{"formula": "Ti2SiC", "sg": "P63/mmc", "case": "interstitial He", "xc": "r²SCAN", "relaxation volume Ω_rel of an interstitial helium atom [Å³]": 8.4, "change in the cell's net magnetic moment due to a single helium interstitial [μ_B]": 0.00}
{"formula": "La2Sc2O5", "sg": "Imma", "case": "He_{i} defect", "xc": "r²SCAN", "relaxation volume Ω_rel of an interstitial helium atom [Å³]": 7.4, "change in the cell's net magnetic moment due to a single helium interstitial [μ_B]": 0.00}
{"formula": "CuAg", "sg": "P4/nmm", "case": "He_{i} defect", "xc": "r²SCAN", "relaxation volume Ω_rel of an interstitial helium atom [Å³]": 16.8, "change in the cell's net magnetic moment due to a single helium interstitial [μ_B]": 0.00}
{"formula": "WMo3", "sg": "Fm-3m", "case": "interstitial He", "xc": "r²SCAN", "relaxation volume Ω_rel of an interstitial helium atom [Å³]": 6.1, "change in the cell's net magnetic moment due to a single helium interstitial [μ_B]": 0.00}
{"formula": "Hf4SiN3", "sg": "P63/mmc", "case": "interstitial He", "xc": "r²SCAN", "relaxation volume Ω_rel of an interstitial helium atom [Å³]": 6.7, "change in the cell's net magnetic moment due to a single helium interstitial [μ_B]": 0.00}